Simulation summary

With r²SCAN ΔSCF on r²SCAN+rVV10 geometries, we obtain for a Si atom (in H5Si2; bonded to 3 H and Si) of reacted Si2H6 (split into H5Si2 (on O) and H (on Si)) on dehydrated amorphous SiO2 with strained, exposed Si sites and 1.4 free OH/nm² (coverage 0.69 per nm²) (remark: its lab check passed, but had no case like this; one small patch, and a learned potential made the glass; the surface is metastable, as it has a lower form; other products may be lower) a Si 2p3/2 binding energy (referenced to the vacuum level of the adsorbate-free surface, calibrated to one measured line) of 105.81 eV, a Si 2p3/2 relative binding energy (substrate line set to zero) of -3.00 eV, a ΔBE_initial(Si 2p3/2) vs. substrate peak of -2.51 eV and a core-hole screening contribution to the Si 2p3/2 BE shift relative to the substrate signal of -0.49 eV.